When Ba3SrSn2S8 in C2 is calculated with GGA-PBEsol, the lowest zone-center optical phonon frequency (negative if imaginary) is 49.38 cm^-1, the average high-frequency dielectric constant is 5.404 and the mean long-wavelength refractive index is 2.325. When Al2 Ti3 Zn1 in Cmmm is calculated with GGA-PBEsol (remark: without LO-TO splitting), the maximum zone-center phonon frequency (no LO-TO splitting) is 326 cm^-1. We ran SevenNet-0 (machine-learned potential) on Ge4 S1 Se2 Te1 in P2/m and found that its lowest zone-center optical phonon frequency (negative if imaginary) is -136.7 cm^-1. We ran BEEF-vdW on cubic titanium trialuminide and found that its calculated E$_g$ is 0.00 eV. In the lab, TiAl3 (phase not stated) shows a band gap of 0 eV (metallic, no gap). When Al3 P2 Sb1 in I$\bar{4}$m2 (+2% strain along [001], no Poisson relaxation) is calculated with r²SCAN, the total energy per atom referenced to zero strain is 3.280 meV/atom and the uniaxial stress (tension positive) is 2.260 GPa. We ran r²SCAN on CdLa3O in Pm-3m and found that its enthalpy of formation is -1.42 eV/atom. We ran PET-OMAD-S (machine-learned potential) on Al1 K1 S2 in C2/c and found that its mean atomic volume is 26.1 Å3/atom. When ordered Cs$_{0.25}$Rb$_{0.75}$Cl$_2$ in Cm is calculated with GGA-PBEsol (remark: doubtful), the directionally averaged hole effective mass (harmonic mean) is 1.321 m_0. We ran r2SCAN+D4 on MgZn4Se5 in I-4 and found that its directionally averaged hole effective mass (harmonic mean) is 0.332 m_0. When ordered In$_{0.625}$Ga$_{0.375}$P in R3m is calculated with HSE, the mean atomic volume is 23.7 Å3/atom. When alpha-vanadium pentoxide (+3% biaxial strain parallel to (100)) is calculated with r2SCAN+D3(BJ), the lowest zone-center optical phonon frequency (negative if imaginary) is 70.99 cm^-1, the average high-frequency dielectric constant is 4.960 and the mean long-wavelength refractive index is 2.227. Experiment gives unstrained V2O5 (Pmmn) an electronic permittivity of 4 and a refractive index of 2.42. We ran PET-MAD-S 1.6 (machine-learned potential) on stannite copper cadmium tin sulfide in I$\bar{4}$2m (at 1.5 GPa) (remark: without LO-TO splitting) and found that its maximum zone-center phonon frequency (no LO-TO splitting) is 341 cm^-1. When Al2 Ga1 Zn9 in P$\bar{1}$ is calculated with vdW-DF-cx (remark: doubtful: it relaxed to a cell whose proportions differ from the given one's by over 8%), the DOS within ~0.4 eV of E$_F$ is 0.284 states/eV per atom. When FeSnSi in I4/mmm is calculated with LAK, the magnetic moment per atom is 0.41 μB/atom. We ran DD-r2SCANH on ordered Cs$_{1.5}$Li$_{1.5}$Bi in R$\bar{3}$m and found that its calculated E$_g$^dir is 2.038 eV. We ran r²SCAN on wurtzite cadmium oxide (initial space group Cmc21) and found that its total energy per atom referenced to the wurtzite (B4) structure is 0.000 meV/atom.